Computed values

YIrAsO (space group P4/nmm); r2SCAN; interband imaginary permittivity ε″ at 0.5 eV 0.08; interband imaginary permittivity ε″ at 0.75 eV 2.0; interband imaginary permittivity ε″ at 1 eV 4.0; interband imaginary permittivity ε″ at 1.25 eV 5.6; interband imaginary permittivity ε″ at 1.5 eV 5.3; interband imaginary permittivity ε″ at 2 eV 5.7
MgRh₂Zn₂ (space group P4/mbm); r2SCAN; interband imaginary permittivity ε″ at 0.5 eV 59; interband imaginary permittivity ε″ at 0.75 eV 55; interband imaginary permittivity ε″ at 1 eV 44; interband imaginary permittivity ε″ at 1.25 eV 31; interband imaginary permittivity ε″ at 1.5 eV 23; interband imaginary permittivity ε″ at 2 eV 17
Mo₄Al₃ (space group I4/mmm); r2SCAN; interband imaginary permittivity ε″ at 3 eV 26; interband imaginary permittivity ε″ at 5 eV 14
MgIrB₄ (space group Pbam); r2SCAN; interband imaginary permittivity ε″ at 3 eV 11; interband imaginary permittivity ε″ at 5 eV 10
Ca2Au5Ge2 (space group P4/mmm); r2SCAN; interband imaginary permittivity ε″ at 0.5 eV 41; interband imaginary permittivity ε″ at 0.75 eV 56; interband imaginary permittivity ε″ at 1 eV 36; interband imaginary permittivity ε″ at 1.25 eV 28; interband imaginary permittivity ε″ at 1.5 eV 20; interband imaginary permittivity ε″ at 2 eV 14
Ni3Pt (space group Pmm2); r2SCAN; interband imaginary permittivity ε″ at 0.5 eV 109; interband imaginary permittivity ε″ at 0.75 eV 49; interband imaginary permittivity ε″ at 1 eV 40; interband imaginary permittivity ε″ at 1.25 eV 42; interband imaginary permittivity ε″ at 1.5 eV 34; interband imaginary permittivity ε″ at 2 eV 21
Nb5Sb (space group Cmmm); r2SCAN; interband imaginary permittivity ε″ at 3 eV 20; interband imaginary permittivity ε″ at 5 eV 14
Sr₂Pt₄In₃Sb (space group P4̄m2); r2SCAN; interband imaginary permittivity ε″ at 3 eV 6.2; interband imaginary permittivity ε″ at 5 eV 6.1
Ba₂LaAg₆ (space group P6/mmm); r2SCAN; interband imaginary permittivity ε″ at 3 eV 5.4; interband imaginary permittivity ε″ at 5 eV 4.2
YPdGe2 (space group Cmcm); r2SCAN; interband imaginary permittivity ε″ at 0.5 eV 38; interband imaginary permittivity ε″ at 0.75 eV 41; interband imaginary permittivity ε″ at 1 eV 40; interband imaginary permittivity ε″ at 1.25 eV 23; interband imaginary permittivity ε″ at 1.5 eV 17; interband imaginary permittivity ε″ at 2 eV 15
ZrNbSi (space group P4/nmm); r2SCAN; interband imaginary permittivity ε″ at 0.5 eV 40; interband imaginary permittivity ε″ at 0.75 eV 39; interband imaginary permittivity ε″ at 1 eV 36; interband imaginary permittivity ε″ at 1.25 eV 32; interband imaginary permittivity ε″ at 1.5 eV 25; interband imaginary permittivity ε″ at 2 eV 19
La₂Au₂Ga₃ (space group C2/m); r2SCAN; interband imaginary permittivity ε″ at 3 eV 11; interband imaginary permittivity ε″ at 5 eV 7.5
Y₆CuZn₅ (space group Immm); r2SCAN; interband imaginary permittivity ε″ at 3 eV 12; interband imaginary permittivity ε″ at 5 eV 4.8
NiCoPdS₄ (space group Imma); r2SCAN; interband imaginary permittivity ε″ at 0.5 eV 36; interband imaginary permittivity ε″ at 0.75 eV 26; interband imaginary permittivity ε″ at 1 eV 23; interband imaginary permittivity ε″ at 1.25 eV 23; interband imaginary permittivity ε″ at 1.5 eV 21; interband imaginary permittivity ε″ at 2 eV 17
La8PdGa2 (space group C2/m); r2SCAN; interband imaginary permittivity ε″ at 3 eV 11; interband imaginary permittivity ε″ at 5 eV 5.0
ThCoSi₃ (space group I4mm); r2SCAN; interband imaginary permittivity ε″ at 3 eV 20; interband imaginary permittivity ε″ at 5 eV 12
Sr₂Ga₅Al₃ (space group Ibam); r2SCAN; interband imaginary permittivity ε″ at 3 eV 23; interband imaginary permittivity ε″ at 5 eV 4.6
ZrCu₂Zn₉ (space group I4₁/amd); r2SCAN; interband imaginary permittivity ε″ at 0.5 eV 77; interband imaginary permittivity ε″ at 0.75 eV 48; interband imaginary permittivity ε″ at 1 eV 42; interband imaginary permittivity ε″ at 1.25 eV 33; interband imaginary permittivity ε″ at 1.5 eV 31; interband imaginary permittivity ε″ at 2 eV 27
Y₂Pd₂In (space group Immm); r2SCAN; interband imaginary permittivity ε″ at 0.5 eV 49; interband imaginary permittivity ε″ at 0.75 eV 39; interband imaginary permittivity ε″ at 1 eV 29; interband imaginary permittivity ε″ at 1.25 eV 28; interband imaginary permittivity ε″ at 1.5 eV 22; interband imaginary permittivity ε″ at 2 eV 12
PdCrO₄ (space group I4₁md); r2SCAN; interband imaginary permittivity ε″ at 0.5 eV 22; interband imaginary permittivity ε″ at 0.75 eV 10; interband imaginary permittivity ε″ at 1 eV 4.9; interband imaginary permittivity ε″ at 1.25 eV 6.0; interband imaginary permittivity ε″ at 1.5 eV 8.0; interband imaginary permittivity ε″ at 2 eV 7.4
YAu2Zn9 (space group I41/amd); r2SCAN; interband imaginary permittivity ε″ at 0.5 eV 68; interband imaginary permittivity ε″ at 0.75 eV 64; interband imaginary permittivity ε″ at 1 eV 51; interband imaginary permittivity ε″ at 1.25 eV 45; interband imaginary permittivity ε″ at 1.5 eV 37; interband imaginary permittivity ε″ at 2 eV 29
AgAu₅ (space group P6̄2m); r2SCAN; interband imaginary permittivity ε″ at 3 eV 7.1; interband imaginary permittivity ε″ at 5 eV 4.4
Ba₂Au₃Sn₆ (space group P6̄2m); r2SCAN; interband imaginary permittivity ε″ at 3 eV 17; interband imaginary permittivity ε″ at 5 eV 4.6
MoCrB (space group Pnma); r2SCAN; interband imaginary permittivity ε″ at 0.5 eV 117; interband imaginary permittivity ε″ at 0.75 eV 64; interband imaginary permittivity ε″ at 1 eV 47; interband imaginary permittivity ε″ at 1.25 eV 33; interband imaginary permittivity ε″ at 1.5 eV 27; interband imaginary permittivity ε″ at 2 eV 24